Within r2SCAN+rVV10, one Cd atom on free-standing pristine monolayer GaSe (where it lands) (remark: this method missed its lab check) is found to have an atom-to-midplane distance of the sheet of 5.36 Å.